Computed values

* S2 Se1 Zn3 (P3m1), -2.4% biaxial strain parallel to (11$\bar{2}$0): PBE volume 21 Å^3/atom
* As5 Ba10 Br4 Cl1 (R$\bar{3}$m): PET-OMat-S (machine-learned potential) lowest q = 0 optical phonon frequency ν$_{opt}$ (minus sign if imaginary) 13.83 cm-1